α-cristobalite SiO2(101) with a single-silanol density of 4.9 nm⁻², gain peak (mostly the O-H stretch of OH bonded to Hf and Si) in the infrared difference spectrum (after less before, reacting groups only, field normal to the surface, 20 cm-1 line width) of the step O-HfCl3* + NH3 → O-HfCl2(NH2)* + HCl (earlier: HfCl4 binds at O-H and loses Cl as HCl), 1.6 nm² cell by r2SCAN+rVV10 (remark: such values missed their lab check in r2SCAN+rVV10; the product may have lower forms) => harmonic wavenumber 3664 cm-1
monoclinic HfO2, H-O pair (H_i–O_i), charge +1, at a 3-fold site of O, C1 symmetry, local vibrational mode: the highest of 4, mainly a stretch of O-H by PBEsol at r2SCAN's lattice => harmonic wavenumber 3272 cm-1
gaseous AsCl2Br⁻, doublet, anion of: bromodichloroarsine by ωB97X-D3(BJ) => harmonic wavenumber (mode 1 of 6 in ascending order) 29 cm-1, harmonic wavenumber (mode 2 of 6 in ascending order) 87 cm-1, harmonic wavenumber (mode 3 of 6 in ascending order) 134 cm-1, harmonic wavenumber (mode 4 of 6 in ascending order) 169 cm-1, harmonic wavenumber (mode 5 of 6 in ascending order) 233 cm-1, harmonic wavenumber (mode 6 of 6 in ascending order) 399 cm-1
bare Si(001)-2×1, band of the symmetric Ge-H stretch of GeH2 bonded to Ge (one mode per cell) at the reacting site after the step Ge2H6(g) → Ge2H5* + H* (at neighbouring atoms of two dimers in one row (bare Si and bare Si)), 2.4 nm² cell by PBEsol (remark: the product may have lower forms) => harmonic wavenumber 2074 cm-1
gaseous WCl3⁺, triplet, cation of: tungsten trichloride by ωB97X-D3(BJ) (remark: a ground state's spin is unsure) => harmonic wavenumber (mode 1 of 6 in ascending order) 40 cm-1, harmonic wavenumber (mode 2 of 6 in ascending order) 50 cm-1, harmonic wavenumber (mode 3 of 6 in ascending order) 110 cm-1, harmonic wavenumber (mode 4 of 6 in ascending order) 465 cm-1, harmonic wavenumber (mode 5 of 6 in ascending order) 469 cm-1, harmonic wavenumber (mode 6 of 6 in ascending order) 488 cm-1
wurtzite GaN, Sc-H pair (Sc_Ga–H_i), charge -1, Cs symmetry, local vibrational mode: the 4th highest of 4, mostly of atoms other than the defect's H, in a phonon gap by r2SCAN (remark: its lab check passed, but had no case like this) => harmonic wavenumber 358 cm-1
Ru(0001) with no preadsorbed species, band of the C-H stretch of CH3 bonded to N (the 4th highest in wavenumber of 5 such; 2 modes per cell) at the reacting site after the step Hf(NMe2)4 → Hf(NMe2)3* + NMe2*, 1.0 nm² cell by r2SCAN+rVV10 (remark: such values missed their lab check in r2SCAN+rVV10; the product may have lower forms) => harmonic wavenumber (intensity-weighted mean) 2832 cm-1, anharmonic wavenumber (Morse estimate) 2693 cm-1, harmonic wavenumber with D in place of H 2046 cm-1
gaseous SiH2I⁺, singlet, cation of: iodosilyl radical by ωB97X-D3(BJ) => harmonic wavenumber (mode 1 of 6 in ascending order) 472 cm-1, harmonic wavenumber (mode 2 of 6 in ascending order) 567 cm-1, harmonic wavenumber (mode 3 of 6 in ascending order) 666 cm-1, harmonic wavenumber (mode 4 of 6 in ascending order) 946 cm-1, harmonic wavenumber (mode 5 of 6 in ascending order) 2320 cm-1, harmonic wavenumber (mode 6 of 6 in ascending order) 2367 cm-1
4H-SiC(0001) with each surface Si atom singly terminated by hydrogen, band of the bend of SiH bonded to three C (10 modes per cell) at the reacting site before the step Si-H* + MoO2Cl2 → Si-MoO2Cl* + HCl, 1.0 nm² cell by rev-vdW-DF2 => harmonic wavenumber (intensity-weighted mean) 754 cm-1
zinc-blende Si0.5Ge0.5, F-H pair (F_i–H_i), an ordered alloy, charge 0, C3v symmetry, local vibrational mode: the 3rd highest of 5, a bend or wag of H across its bonds to Ge and Si, 2-fold degenerate by RPBE at r2SCAN's lattice => harmonic wavenumber (64-site cell, one k-point) 429 cm-1
β-Si3N4, substitutional Mg on the Si site, charge 0, Cs symmetry, local vibrational mode: the 3rd highest of 6, mostly of atoms other than the defect's Mg, in a phonon gap by PBEsol at r2SCAN's lattice (remark: its lab check passed, but had no case like this) => harmonic wavenumber 821 cm-1
monoclinic ZrO2 (P21/c), vacancy-H pair (V_O–H_i), charge -1, at a 4-fold site of O, C1 symmetry, local vibrational mode: the highest of 2 by PBEsol at r2SCAN's lattice (remark: the structure may be metastable in r2SCAN) => harmonic wavenumber (72-site cell, one k-point) 1383 cm-1
hydroxylated α-Al2O3(0001) slab bearing 15.3 bridging OH per square nanometer of surface, band of the Al-O stretch of OH bonded to two Al (mixed with the motion of the slab's own bonds; one mode per cell) at the reacting site after the step O-H* + SiMe2(NMe2)2 → O-SiMe2(NMe2)* + HNMe2, 1.4 nm² cell by PBEsol (remark: such values missed their lab check in r2SCAN+rVV10; the product may have lower forms; less sure, as it couples to atoms that were held) => harmonic wavenumber 640 cm-1
gaseous SBr2⁺, doublet, cation of: sulfur dibromide by ωB97X-D3(BJ) => harmonic wavenumber (mode 1 of 3 in ascending order) 153 cm-1, harmonic wavenumber (mode 2 of 3 in ascending order) 476 cm-1, harmonic wavenumber (mode 3 of 3 in ascending order) 514 cm-1
beta-Ga2O3 (C2/m), Si-H pair (Si_Ga–H_i), charge 0, at a 4-fold site of Ga, C1 symmetry, local vibrational mode: the 2nd highest of 5 by HSE06 at r2SCAN's lattice => harmonic wavenumber 1623 cm-1
ordered Hf0.5Zr0.5O2 (Pc), C-H pair (C_O–H_i), polar orthorhombic phase, Hf and Zr in alternate (001) planes, charge +3, at a 3-fold site of O, C1 symmetry, local vibrational mode: the highest of 5, mainly a stretch of C-H by HSE06 at r2SCAN's lattice (remark: the structure may be metastable in r2SCAN) => harmonic wavenumber 3044 cm-1
ZnO(0001) (wurtzite, hydroxylated, bridging OH 5.6/nm²), band of the antisymmetric Mo-O stretch of O bonded to Mo and Zn (one mode per cell) at the reacting site after the step O-H* + MoO2Cl2 → O-MoO2Cl* + HCl, 1.1 nm² cell by PBEsol (remark: such values missed their lab check in r2SCAN+rVV10; the slab has an unscreened polarization field; the product may have lower forms) => harmonic wavenumber 806 cm-1
Cu(111) with no preadsorbed species, band of the bend of CH bonded to two C (mixed with the bend of CH bonded to two C and Cu; the 7th highest in wavenumber of 8 such; one mode per cell) at the reacting site after the step aniline → NHPh* + H* (aniline dissociates at a bond to H), 0.9 nm² cell by rev-vdW-DF2 (remark: such values missed their lab check in r2SCAN+rVV10; the product may have lower forms) => harmonic wavenumber 795 cm-1
rhombohedral LaAlO3 (R-3c), N-vacancy pair (N_O–V_La), charge +2, C1 symmetry, local vibrational mode: the 3rd highest of 3 found about its light atoms by r2SCAN (remark: its lab check passed, but had no case like this; the structure may be metastable in r2SCAN; further local modes may be missing) => harmonic wavenumber 891 cm-1, harmonic wavenumber (¹⁵N in place of ¹⁴N at the defect's N) 887 cm-1
InGaZnO4 (indium gallium zinc oxide) (P2/m), Si-vacancy pair (Si_Ga–V_Ga), Ga and Zn ordered in rows, charge -2, C1 symmetry, local vibrational mode: the 2nd highest of 4 by r2SCAN (remark: its lab check passed, but had no case like this) => harmonic wavenumber 857 cm-1, harmonic wavenumber (³⁰Si in place of ²⁸Si at the defect's Si) 847 cm-1, harmonic wavenumber (¹⁸O in place of ¹⁶O at an O 1.65 Å from the defect's Si) 840 cm-1
Ge(110) with adsorbed H covering the rest of the surface, band of the bend of SiH bonded to two Cl and Ge (the lower in wavenumber of 2 such; one mode per cell) at the reacting site after the step SiH2Cl2(g) → SiHCl2* + H* (at two bonded surface atoms (bare Ge and bare Ge)), 1.4 nm² cell by r2SCAN+rVV10 (remark: the product may have lower forms) => harmonic wavenumber 741 cm-1, harmonic wavenumber with D in place of H 558 cm-1
gaseous WO2I, name: iododioxotungsten by ωB97X-D3(BJ) => harmonic wavenumber (mode 1 of 6 in ascending order) 85 cm-1, harmonic wavenumber (mode 2 of 6 in ascending order) 133 cm-1, harmonic wavenumber (mode 3 of 6 in ascending order) 217 cm-1, harmonic wavenumber (mode 4 of 6 in ascending order) 351 cm-1, harmonic wavenumber (mode 5 of 6 in ascending order) 1016 cm-1, harmonic wavenumber (mode 6 of 6 in ascending order) 1074 cm-1
cubic Y2O3 (Ia-3), substitutional Si on the Y site, charge +1, C2 symmetry, local vibrational mode: the highest of 4 by PBEsol at r2SCAN's lattice (remark: its lab check passed, but had no case like this) => harmonic wavenumber 754 cm-1
w-AlN, C interstitial, charge -2, Cs symmetry, local vibrational mode: the highest of 2 by RPBE at r2SCAN's lattice => harmonic wavenumber 1137 cm-1
HfSiO4 (I41/amd), Y on Hf's site next to interstitial H, charge 0, C1 symmetry, local vibrational mode: the highest of 4, mainly a stretch of O-H by RPBE at r2SCAN's lattice (remark: rough, as the stretch pulls hard on its neighbours) => harmonic wavenumber 3108 cm-1
gaseous GaClBr, name: bromochlorogallium by ωB97X-D3(BJ) => harmonic wavenumber (mode 1 of 3 in ascending order) 101 cm-1, harmonic wavenumber (mode 2 of 3 in ascending order) 292 cm-1, harmonic wavenumber (mode 3 of 3 in ascending order) 414 cm-1
gaseous Rh(NO)⁺, doublet, cation of: nitrosylrhodium by ωB97X-D3(BJ) => harmonic wavenumber (mode 1 of 4 in ascending order) 215 cm-1, harmonic wavenumber (mode 2 of 4 in ascending order) 218 cm-1, harmonic wavenumber (mode 3 of 4 in ascending order) 575 cm-1, harmonic wavenumber (mode 4 of 4 in ascending order) 2151 cm-1
gaseous SnHCl⁺, doublet, rearranged, cation of: chlorohydridotin by ωB97X-D3(BJ) => harmonic wavenumber (mode 1 of 3 in ascending order) 188 cm-1, harmonic wavenumber (mode 2 of 3 in ascending order) 462 cm-1, harmonic wavenumber (mode 3 of 3 in ascending order) 2919 cm-1
gaseous SnBr2, name: tin dibromide by ωB97X-D3(BJ) => harmonic wavenumber (mode 1 of 3 in ascending order) 85 cm-1, harmonic wavenumber (mode 2 of 3 in ascending order) 256 cm-1, harmonic wavenumber (mode 3 of 3 in ascending order) 265 cm-1
C (Fd-3m), H interstitial, charge +1, C1 but nearly C2 symmetry, local vibrational mode: the 2nd highest of 2 by HSE06 at r2SCAN's lattice => harmonic wavenumber (96-site cell, one k-point) 1989 cm-1
gaseous Sr(OH)⁺, singlet, cation of: hydroxostrontium by ωB97X-D3(BJ) => harmonic wavenumber (mode 1 of 4 in ascending order) 473 cm-1, harmonic wavenumber (mode 2 of 4 in ascending order) 483 cm-1, harmonic wavenumber (mode 3 of 4 in ascending order) 633 cm-1, harmonic wavenumber (mode 4 of 4 in ascending order) 3965 cm-1
gaseous Ge(NH2)⁺, singlet, cation of: amidogermanium by ωB97X-D3(BJ) => harmonic wavenumber (mode 1 of 6 in ascending order) 600 cm-1, harmonic wavenumber (mode 2 of 6 in ascending order) 600 cm-1, harmonic wavenumber (mode 3 of 6 in ascending order) 817 cm-1, harmonic wavenumber (mode 4 of 6 in ascending order) 1550 cm-1, harmonic wavenumber (mode 5 of 6 in ascending order) 3511 cm-1, harmonic wavenumber (mode 6 of 6 in ascending order) 3600 cm-1